Calculated properties

Task: estimate the LAK on r2SCAN geometries result for a Zn atom (neighbours O at 1.94, 1.99, 2.00 and 2.02 Å; nearest metal Zn at 2.83 Å; 3.67 Å from the defect) at an O vacancy (charge +1; the missing O was bonded to 2 In and 1 Zn; nearest metals In at 2.1 Å, Zn at 2.4 Å, Zn at 2.8 Å, Zn at 3.7 Å and Ga at 4.0 Å) in low-density non-crystalline InGaZnO₄ (mass density 4.75 g/cm³) (remark: not checked against measurements; a learned potential made the glass; the isotropic part lacks core polarization; this form is never the stable one in HSE06).
Answer: ⁶⁷Zn isotropic hyperfine parameter A_iso 10.7 MHz, smallest-magnitude ⁶⁷Zn A-tensor principal component 10.0 MHz, intermediate-magnitude principal value of the ⁶⁷Zn hyperfine tensor 10.3 MHz and largest-magnitude principal value of the ⁶⁷Zn hyperfine tensor 11.9 MHz